With r²SCAN, we obtain for IrSn2Pb2 (No. 30) a ρ_calc of 11.13 g/cc, a mean nearest-neighbour distance of 2.804 Å, a length of lattice vector a of 5.894 Å, a length of lattice vector b of 6.546 Å, a lattice parameter c of 6.526 Å and an average bond length from Sn to its 2 closest atoms of 2.747 Å.